First-principles data

Crystal & Symmetry & Case & Theory & Remark & Enthalpy of formation [eV/atom] \\
\hline
ordered InP$_{0.5}$As$_{0.5}$ & P$\bar{4}$m2 & - & PBEsol+D3 & - & -0.2 \\
WMoSe2S2 & P-6m2 & 2 + 2 superlattice & rev-vdW-DF2 & - & -0.8 \\
Sb$_2$TaNbC$_4$ & P3m1 & 2/2 SL & vdW-DF2 & doubtful: it includes the strain energy of another functional's geometry & 0.5 \\
PdAuBi$_8$ intermetallic & C222 & - & GGA-PBEsol & - & -0.1 \\
Ga4PAsBiSb & Cm & 1 + 1 superlattice & r2SCAN meta-GGA & - & -0.2 \\
Hf$_2$Zn intermetallic & I4/mmm & - & DFT-LDA & doubtful: it includes the strain energy of another functional's geometry & -0.2 \\
Li$_2$VSeS & Cmm2 & 2/2 SL & GGA-PBE & doubtful: it includes the strain energy of another functional's geometry & -0.8 \\
HfTiTaNbN$_4$ & P2 & 2/2 SL & SevenNet-0 (machine-learned potential) & - & -1.4 \\
HfTiCN & P-6m2 & 4 + 4 superlattice & MACE-MPA-0 (machine-learned potential) & - & -1.2 \\
ThGeTe & I4/mmm & - & GGA-PBEsol & - & -1.0 \\
Mg$_2$Pt$_2$TlHgSi$_2$ & P3m1 & 1/1 SL & PET-OMAD-S (machine-learned potential) & - & -0.4 \\
Li$_3$PSe$_4$ (lithium tetraselenophosphate) & I$\bar{4}$2m & - & PET-OMAD-S (machine-learned potential) & - & -0.7 \\
InGaSSe & - & 2D sheet & PET-MAD-S 1.6+D3(BJ) (machine-learned potential) & - & -0.7 \\
sodium silver oxide (NaAgO) & Pmmm & 1/1 SL & GGA-PBEsol & - & -0.7 \\
hafnium molybdenum carbide (HfMoC$_2$) & P$\bar{3}$m1 & - & optB88-vdW & doubtful: it includes the strain energy of another functional's geometry & -0.2 \\
BaSrO4 & Pmmn & 2 + 2 superlattice & PBE+D3 & - & -2.1 \\
PtPdTe$_2$SeS & Pm & 2/2 SL & PBE+D3(BJ) & - & -0.4 \\
GeSiO4 & I41md & - & GGA-PBE & doubtful: it includes the strain energy of another functional's geometry & -2.0 \\
TaNbN2 & Pmma & - & PET-OMat-S (machine-learned potential) & - & -1.1 \\
TaWCN & Pmm2 & - & r2SCAN meta-GGA & - & -0.8 \\
In2AlGaSb2As2 & Pm & 1 + 1 superlattice & r2SCAN meta-GGA & doubtful: it includes the strain energy of another functional's geometry & -0.3 \\
tin cadmium sulfide (SnCdS$_2$) & R$\bar{3}$m & - & PET-OMat-S (machine-learned potential) & - & -0.5 \\
Co3Ni3N2 & P312 & 2 + 2 superlattice & GGA-PBE & doubtful: it includes the strain energy of another functional's geometry & 0.0 \\
BaSrZn$_2$N$_2$F$_2$ & P4mm & 1/1 SL & GGA-PBE & - & -1.5 \\